Crystal  Case  Method  Remark  Segregation energy at the most stable site, relative to a substitutional site in bulk Rh (negative = favorable segregation) [eV]
Pd solute at the fcc Rh Σ5 (001) twist grain boundary  areal solute density 1/0.72 nm⁻²  PBEsol  the same calculation in r2SCAN missed its lab check  -0.36